Calculated properties

Cs$_2$BiReO$_6$ (R3m, rhombohedral), gap: HSE06, wavelength: 589, thickness: 500 by HSE06 (with PBE's spin-orbit coupling added) => computed difference between the minimum direct and fundamental band gaps including spin–orbit coupling 0.11 eV